Simulation summary

Al$_{8}$Si (I4/mmm, no. 139), (101) facet, d$_{slab}$ = 7.2 Å; r2SCAN; average nearest-neighbor distance 2.700 Å; film thickness t from the outermost nuclear positions 5.925 Å; minimum nearest-neighbour distance 2.684 Å
ZrSnS$_{2}$Te$_{2}$ (Pm, no. 6), freestanding sheet, 2 ML; r2SCAN+D3(BJ); average nearest-neighbor distance 2.663 Å; distance between the outermost atomic planes 9.749 Å; average interlayer spacing 6.482 Å
Mg5VRh6 (Cmmm), (010) surface, 19.4 Å film; r2SCAN; average nearest-neighbor distance 2.581 Å; film thickness t from the outermost nuclear positions 17.74 Å; minimum nearest-neighbour distance 2.428 Å
Nb$_{2}$Ru$_{3}$Al (P4/mmm, no. 123), (110) facet, d$_{slab}$ = 4.4 Å; r2SCAN; average nearest-neighbor distance 2.547 Å; film thickness t from the outermost nuclear positions 2.263 Å; minimum nearest-neighbour distance 2.513 Å
LaPdSi (I41md), (110) surface, 12.0 Å film; r2SCAN; average nearest-neighbor distance 2.655 Å; film thickness t from the outermost nuclear positions 10.32 Å; minimum nearest-neighbour distance 2.354 Å
Mg$_{2}$Pd$_{3}$Zn (P4/mmm, no. 123), (110) facet, d$_{slab}$ = 4.2 Å; r2SCAN; average nearest-neighbor distance 2.658 Å; film thickness t from the outermost nuclear positions 2.403 Å; minimum nearest-neighbour distance 2.601 Å
Sr7Ca3 (P-1), (100) surface, 11.1 Å film; r2SCAN; average nearest-neighbor distance 3.988 Å; film thickness t from the outermost nuclear positions 10.35 Å; minimum nearest-neighbour distance 3.736 Å
Cs2WBr6 (110) (Fm-3m, No. 225), 11.2 Å thick layer; r2SCAN; average nearest-neighbor distance 2.801 Å; film thickness t from the outermost nuclear positions 11.11 Å; minimum nearest-neighbour distance 2.512 Å
TaRh$_{2}$Al (P4/mmm, no. 123), (110) facet, d$_{slab}$ = 10.2 Å; r2SCAN; average nearest-neighbor distance 2.597 Å; film thickness t from the outermost nuclear positions 8.408 Å; minimum nearest-neighbour distance 2.538 Å
Ba$_{3}$Ag$_{2}$Sn$_{2}$ (C2/m, no. 12), (001) facet, d$_{slab}$ = 7.8 Å; r2SCAN; average nearest-neighbor distance 3.023 Å; film thickness t from the outermost nuclear positions 5.908 Å; minimum nearest-neighbour distance 2.684 Å
CoSn$_{4}$ (P4/nbm, no. 125), (100) facet, d$_{slab}$ = 6.2 Å; r2SCAN; average nearest-neighbor distance 2.679 Å; film thickness t from the outermost nuclear positions 4.133 Å; minimum nearest-neighbour distance 2.568 Å
InBiO$_{2}$, thin (10$\bar{1}$0)-oriented layer, roughly 9 angstroms thick, using the ordered phase's crystallographic axes, outermost bismuth atoms replaced by arsenic; PBEsol; average nearest-neighbor distance 2.188 Å; distance between the outermost atomic planes 7.111 Å; shortest interatomic distance between a substituted site and the remainder of the film 2.084 Å